Calculated properties

Cr1 Nb1 O6 Sb1 in P321 | r2SCAN | net magnetization: 0.44 μ_B/atom
ordered SnGe0.5Si1.5N4 in Pm, +0.5% equibiaxial strain in (001) | PET-OMAD-S (machine-learned potential) | cell volume per atom: 12.7 Å^3/atom
ordered PbZr0.5Ti0.5O3 in R3m, -3% [0001] uniaxial strain, lateral dimensions fixed | AM05 | directionally averaged hole effective mass (harmonic mean): 0.543 m_0
P-AuBr | PBE+D3(BJ) | calculated E_g^dir: 1.520 eV
Ba2RuTaO6 in Fm-3m | LDA | density of electronic states g(E) within roughly 0.2 eV on either side of the Fermi level: 0.394 states/eV per atom | near-E_F spin polarization: -51.89 % | maximum local spin moment: 0.698 μ_B
O6 Pt1 S1 Sr2 in C2/m | HSE06@PBE | calculated band-gap energy: 3.83 eV
Mo2 N5 V3 in R-3m | PET-OMat-S (machine-learned potential) | G_H: 97.92 GPa | VRH-averaged elastic modulus E: 264.1 GPa | C11: 418.2 GPa | C12: 194.0 GPa | C13: 254.8 GPa | C33: 368.8 GPa
C8 Hf1 Si7 in P3m1 | LDA | density: 4.523 g/cm3 | average distance from each atom to its closest neighbor: 1.896 Å | unit-cell parameter a: 3.110 Å | lattice parameter c: 20.65 Å | mean Hf-site bond distance (CN = 4): 2.086 Å